clean Mo(110) vs. β-Si3N4(0001) bearing 6.0 OH/nm² and 6.0 NH/nm², initial uptake of MoCl5 after the inhibitor aniline (100 Pa; a layer with a one-molecule gap in each cell wherever it stays), 10 Pa precursor partial pressure by transition-state theory on r²SCAN+rVV10 (no better than guessing on published processes) (remark: this method missed its lab check on sticking probabilities; first steps on ideal surfaces, not a film's selectivity; the slab has a lower form; this approach missed its lab check on selectivity; uptake on Mo(110) may be too high; uptake on hydroxylated Si3N4 may be too high) → log10 of the uptake rate ratio, Mo(110) versus hydroxyl-terminated Si3N4, 400 °C 4.8, log10 of the uptake rate ratio, Mo(110) versus hydroxyl-terminated Si3N4, 550 °C 4.7